Simulation summary

Within PBEsol, H at the Σ5 (210)[001] symmetric tilt grain boundary in fcc Ir (one solute atom per 0.83 nm²) (remark: the same calculation in r2SCAN missed its lab check) is found to have a min E_seg vs. interstitial solute in bulk Ir (E_seg < 0: segregation favored) of -0.88 eV.